DFT results

crystal & space group & functional & energy of mixing from CuAlO2 and AgAlO2 in the R-3m structure [meV/atom] \\
\hline
monoclinic Al2AgCuO4 & P2/m & HSE06 & 15.20 \\